Calculated properties

wurtzite ZnO (P63mc)
functional: NEVPT2
Co²⁺ ⁴A_2 → ⁴T_1(F) transition energy: 0.89 eV
Co²⁺ ⁴T_1(P) band position: 2.46 eV

half-Heusler LiZnAs (F-43m)
functional: NEVPT2
Co²⁺ ⁴A_2 → ⁴T_1(F) transition energy: 0.72 eV
Co²⁺ ⁴T_1(P) band position: 2.25 eV

Cd₂MgP₂ (P3̄m1, no. 164)
functional: NEVPT2
Co²⁺ ⁴A_2 → ⁴T_1(F) transition energy: 0.94 eV
Co²⁺ ⁴T_1(P) band position: 2.34 eV

Cd3BeSe4 (P-43m)
functional: NEVPT2
Co²⁺ ⁴A_2 → ⁴T_1(F) transition energy: 0.69 eV
Co²⁺ ⁴T_1(P) band position: 2.29 eV